formula  space group  case  functional  remark  isotropic ⁸⁹Y hyperfine coupling a [MHz]  axial ⁸⁹Y hyperfine coupling b (A∥ = a + 2b) [MHz]
cubic Y2O3  Ia-3  Al on Y's site, charge +1, spin 1/2, on the Y site with 6 O at a mean 2.28 Å, about C1 symmetry, nucleus: Y with 6 O at 2.21 to 2.35 Å, 2.32 Å from the atom with the most spin  PBEsol on HSE06 geometries  the isotropic part lacks core polarization  4.42  -0.11
monoclinic HfO2  P21/c  Lu on Hf's site next to Y on Hf's site, charge -1, spin 1/2, about C1 symmetry, nucleus: Y with 7 O at 2.17 to 2.34 Å, part of the defect, 2.34 Å from the atom with the most spin  PBEsol on HSE06 geometries  this charge is never the stable one; the isotropic part lacks core polarization  3.11  0.07
zircon-type hafnium(IV) silicate  -  Y_Hf–F_O center, charge -1, spin 1/2, about Cs symmetry, nucleus: Y with 7 O at 2.20 to 2.37 Å and 1 F at 2.34 Å, part of the defect, 4.19 Å from the atom with the most spin  PBEsol on HSE06 geometries  this charge is never the stable one; the isotropic part lacks core polarization  -0.12  -0.02
m-zirconium(IV) oxide  -  Y_Zr–Ge_Zr center, charge 0, spin 1/2, about C1 symmetry, nucleus: Y with 7 O at 2.16 to 2.59 Å, part of the defect, 4.55 Å from the atom with the most spin  r²SCAN on HSE06 geometries  a lower, rearranged state exists; the isotropic part lacks core polarization  -6.16  -1.56